Simulation summary

Compound & Space group & Case & Theory & Remark & Result & observed \\
\hline
CsMgSb & P4/nmm & - & r2SCANh & - & theoretical least direct gap 1.64 eV; theoretical band gap with spin-orbit coupling 1.36 eV; density 4.23 g/cm³; energy above competing phases -108 meV/atom & - \\
Ni6CoGe & Fm-3m, no. 225 & interstitial hydrogen & DFT-r2SCAN & - & binding energy of one added H atom -0.02 eV; volume that one added H atom takes up 2.2 Å³; change of the cell's net moment with one H atom added -0.52 μB; net moment lost on adding one H atom 0.52 μB & - \\
Al6GaIn8AgO24 & P-6m2, no. 187 & - & r2SCANh & - & net moment 0.0 μB/atom & - \\
HfFeP & Pnma & - & DFT-r2SCAN & - & largest atomic moment 2.13 μB; magnetisation 0.00 T; size of the spin polarisation at Fermi level 0.00 %; lead of parallel spins over the best other order -49 meV per magnetic atom & - \\
InCdSbTe & Pmn21, no. 31 & - & r2SCAN+rVV10 & - & volume 35 Å³/atom & - \\
SrBa3Ge2 & P-62m, no. 189 & (10-10) face & DFT-r2SCAN & on (10−10), N next to Ba and Sr, H to Ba and Ge & barrier to splitting adsorbed NH3 in r2SCAN 0.44 eV; energy of NH3's fragments side by side in r2SCAN -1.57 eV; transition-state energy for splitting NH3 in r2SCAN -0.17 eV & - \\
Ir3Mo3Si & P63/m, no. 176 & - & r2SCAN+rVV10 & - & bulk modulus 311 GPa & - \\
Y3SiN4F & I4/mcm, no. 140 & - & DFT-r2SCAN & - & energy of formation -2.1 eV/atom & - \\
BaIrO3 & C2/c & - & DFT-r2SCAN & - & density 9.15 g/cm³; energy above competing phases 36 meV/atom; cohesive energy 5.33 eV/atom; states at Fermi level 0.40 per eV per atom & density 9.17 g/cm³ (6H, crystallographic density) \\
Al2Zn2Au5PdMg2 & P-3m1, no. 164 & (11-20) face, slab: large & BEEF-vdW, on RPBE's structures & - & adsorption energy of H by BEEF-vdW 0.11 eV; adsorption energy of CO by BEEF-vdW -0.40 eV; adsorption energy of H less that of CO by BEEF-vdW 0.51 eV & - \\
GaCo8 & I4/mmm, no. 139 & - & DFT-r2SCAN & - & net moment 1.6 μB/atom & - \\
GaDy3O6 & Cmc21, no. 36 & (110) face & DFT-r2SCAN & 4f levels left out & ionization energy 5.6 eV & - \\
FeAsO4·H2O & C2/c & - & r2SCAN+U & - & net moment 0.0 μB/atom & - \\
AgInI2 & I4/mcm & - & r2SCAN+rVV10 & - & net moment 0.0 μB/atom & - \\
Ti3Hf3BTe2 & P-62m, no. 189 & - & DFT-r2SCAN & - & density 9.68 g/cm³; energy above competing phases 69 meV/atom; cohesive energy 5.40 eV/atom; states at Fermi level 0.87 per eV per atom & - \\
Ti4WO11 & P21/m & - & DFT-HSE06 & - & theoretical band gap 2.8 eV & - \\
Th2N3H2 & R-3m & (0001) surface & r2SCAN+D4 & - & work function 2.1 eV & - \\
Cd7Mg23AgTlO32 & Cm, no. 8 & - & r2SCANh & - & theoretical band gap with spin-orbit coupling 2.03 eV; density 4.37 g/cm³; energy above competing phases 120 meV/atom & - \\
KY2AuO4 & P-3m1 & (01-11) surface & DFT-r2SCAN & - & surface energy 0.8 J/m2 & - \\
Sc2O3 & R-3c & - & DFT-HSE06 & - & theoretical band gap 6.0 eV & Sc2O3 (Ia-3): band gap 5.9 eV (single crystal) \\
antiperovskite ZnNi3N & - & (100) face & DFT-r2SCAN & on the NiZn side of (100), with the saddle 0.29 eV below the gas & barrier to splitting gaseous CO2 in r2SCAN 0.00 eV & - \\
Mo15S19 & P63/m, no. 176 & - & DFT-r2SCAN & the magnetic order is undecided & net moment 0.0 μB/atom & - \\
AlMgRb2Ge2 & Pccm, no. 49 & - & DFT-r2SCAN & - & volume 29 Å³/atom & - \\
Zr2Th4BeCl12 & P-1, no. 2 & - & r2SCAN+rVV10 & - & net moment 0.0 μB/atom & - \\
Na2CaMn2GeV2O12 & I41/acd, no. 142 & - & DFT-r2SCAN & - & overpotential of oxygen evolution 0.62 V; free energy of the step from OH to O 1.42 eV; free energy of adsorbed OH 0.59 eV; distance from 1.6 eV of the free energy of the step from OH to O 0.18 eV & - \\
Ag3SiO4 & P4/nmm, no. 129 & - & DFT-r2SCAN & - & bulk modulus 92 GPa & - \\
BeCo2Ti3O & Fd-3m, no. 227 & (100) face & DFT-r2SCAN & - & surface energy 2.6 J/m2 & - \\
Na4Al3HSi3O12 & P-43n & - & DFT-r2SCAN & - & energy of formation -2.8 eV/atom & - \\
Al2Nb4C3 & P63/mmc, no. 194 & - & DFT-r2SCAN & - & energy of formation -0.6 eV/atom & - \\
Pd2PtAl6 & I4/mcm & - & DFT-r2SCAN & - & volume 16 Å³/atom & - \\
CsKSr2Mg8Al6Si2N16 & P2/m & (102) surface & DFT-r2SCAN & - & surface energy 1.2 J/m2 & - \\
Tl2Ti3B4 & P-3m1, no. 164 & - & DFT-r2SCAN & - & net moment 0.0 μB/atom & - \\